- Ba2Au17 [R-3m]: DFT (r2SCAN) N(EF) including spin-orbit coupling 0.19 per eV per atom
- ZrRh5In2 [I4/mmm]: DFT (r2SCAN) absolute value of eQV_zz/h at the indium nucleus 96.4 MHz, highest-frequency In NQR line 16.1 MHz
- triclinic C8H15N3S [P-1, no. 2]: r2SCAN+rVV10 hole mass 17° off the (010) normal 1.1 m0, hole effective mass at 16 degrees from the crystallographic a direction 5.0 m0
- C18H12O14Y2 [P-1]: r2SCAN+rVV10 average Bader charge of Y 2.35 e, average Bader charge of H 0.27 e, average Bader charge of C 0.56 e, average Bader charge of O -1.29 e
- Mn3OF8 [Cc]: r2SCAN+U average Bader charge of Mn 2.10 e, average Bader charge of O -0.87 e, average Bader charge of F -0.68 e
- ScGaO3 [C2/c]: DFT (r2SCAN) average Bader charge of Sc 2.13 e, average Bader charge of Ga 1.94 e, average Bader charge of O -1.36 e
- hexagonal Ti6GaAs2 [P-62m, no. 189]: DFT (r2SCAN) shortest Ti–Ga bond length 2.50 Å, shortest Ti–As bond length 2.59 Å
- TaPd5 [Cmmm]: DFT (r2SCAN) mean atomic volume 15 Å3/atom
- orthorhombic Na3AgH4 [Pmn21, no. 31]: DFT (r2SCAN) formation energy -0.2 eV atom⁻¹
- trigonal AgNbWO6 [P-31c, no. 163]: DFT (r2SCAN) average Bader volume of Ag 18.1 Å³, average Bader volume of Nb 9.1 Å³, average Bader volume of W 8.7 Å³, average Bader volume of O 13.8 Å³
- trigonal RbCaPuBr6 [P-31c, no. 163]: r2SCAN+rVV10 density-of-states mass of conduction electrons 13 m0, effective density of states in the conduction band at room temperature 1.2e+21 per cm³, separation between the lowest conduction band and the next one of the same spin 0.00 eV, energy distance to the bottom of the conduction band of opposite spin 1.68 eV, m*_DOS,h 22 m0, effective DOS Nv (T = 300 K) 2.6e+21 per cm³
- Cs3Pr2ErTe6 [C2/m]: r2SCAN+rVV10 (remark: 4f levels left out) energy above hull (E_hull) 5 meV/atom, volumetric mass density 5.51 g/cm^3, formation energy with SOC -1.655 eV atom⁻¹
- CsZn4Sb3O12 [R3]: DFT (r2SCAN) average Bader charge of Cs 0.86 e, average Bader charge of Zn 1.36 e, average Bader charge of Sb 3.04 e, average Bader charge of O -1.28 e
- Na2MnP2O7 [P1]: r2SCAN+U average Bader charge of Na 0.90 e, average Bader charge of Mn 1.61 e, average Bader charge of P 3.86 e, average Bader charge of O -1.59 e
- monoclinic Ca4In2Sn5 [P2/m, no. 10]: DFT (r2SCAN) absorptive part of the interband relative permittivity at 3 eV 9.7, absorptive part of the interband relative permittivity at 5 eV 5.2
- orthorhombic HfAlSi [Cmcm, no. 63]: DFT (r2SCAN) real part of the dielectric constant at a wavelength of 633 nm 11, imaginary part of the dielectric constant at a wavelength of 633 nm 18